According to DFT (r2SCAN), a (100)-oriented cubic Ru2Mg3 surface [P4132] (top layer Mg, then Ru) has a mean tensile surface stress (τ_11 + τ_22)/2 of 1.2 N/m. At the DFT (r2SCAN) level, a (110)-oriented cubic Cr2Ta surface [Fd-3m] (top layer a half-occupied layer of Cr, then TaCr) shows a mean tensile surface stress (τ_11 + τ_22)/2 of 3.9 N/m. According to DFT (r2SCAN), the (001) surface of TaPt2 [Cmcm] (ending in TaPt2 over TaPt2) has a mean tensile surface stress (τ_11 + τ_22)/2 of 3.3 N/m. According to DFT (r2SCAN), a (100)-oriented monoclinic CuCaP2O7 surface [P21/c] (top layer Ca, then O) has a mean tensile surface stress (τ_11 + τ_22)/2 of -0.8 N/m. At the r²SCAN+rVV10 level, a (0001)-oriented rhombohedral LuRbS2 surface [R-3m] (top layer a half-occupied layer of Rb, then S) (remark: The ionisation energy lies outside the usual range, so it may be wrong) shows a mean tensile surface stress (τ_11 + τ_22)/2 of 0.0 N/m. At the DFT (r2SCAN) level, a (210)-oriented orthorhombic AuLa surface [Pnma] (top layer Au, then La) shows a mean tensile surface stress (τ_11 + τ_22)/2 of 0.9 N/m. According to DFT (r2SCAN), a (100)-oriented monoclinic Sn4Ni3 surface [C2/m] (top layer a half-occupied layer of Ni, then Sn) has a mean tensile surface stress (τ_11 + τ_22)/2 of 0.8 N/m. According to DFT (r2SCAN), the (110) surface of TmTl [Pm-3m] (ending in TmTl over TmTl) has a mean tensile surface stress (τ_11 + τ_22)/2 of 1.8 N/m. According to DFT (r2SCAN), a (110)-oriented rock-salt YP surface (top layer YP, then YP) has a mean tensile surface stress (τ_11 + τ_22)/2 of 0.9 N/m. According to DFT (r2SCAN), a (010)-oriented monoclinic BiCaO3 surface [P21/c] (top layer O, then O and CaO) has a mean tensile surface stress (τ_11 + τ_22)/2 of -0.2 N/m. According to DFT (r2SCAN), a (103)-oriented ThCr2Si2-type Rh2BaAs2 surface [I4/mmm] (top layer Rh, then As) has a mean tensile surface stress (τ_11 + τ_22)/2 of -0.4 N/m. According to DFT (r2SCAN), the (001) surface of SmCu2Ge2 [I4/mmm] (ending in half a plane of Sm over Ge) has a mean tensile surface stress (τ_11 + τ_22)/2 of 0.3 N/m. According to DFT (r2SCAN), a (111)-oriented orthorhombic Rh2CaB2 surface [Fddd] (top layer Ca, then B) has a mean tensile surface stress (τ_11 + τ_22)/2 of 1.3 N/m. According to DFT (r2SCAN), a (100)-oriented cubic Sn2Ag3Ge3P6 surface [I-43m] (top layer a half-occupied layer of Ge, then 2 Sn) has a mean tensile surface stress (τ_11 + τ_22)/2 of 2.1 N/m. According to DFT (r2SCAN), the (0001) surface of hcp Cd [P63/mmc] (ending in Cd over Cd) has a mean tensile surface stress (τ_11 + τ_22)/2 of 0.6 N/m. According to r²SCAN+rVV10, a (010)-oriented orthorhombic PtBa3S2 surface [Immm] (top layer PtBa3S2, then PtBa3S2) has a mean tensile surface stress (τ_11 + τ_22)/2 of 0.7 N/m.